Simulation summary

CeLa2O4S (R-3m) by PBEsol, fully quasi-harmonic -> mean linear thermal expansion at 300 K in the full quasi-harmonic approximation by PBEsol 11.1 10⁻⁶/K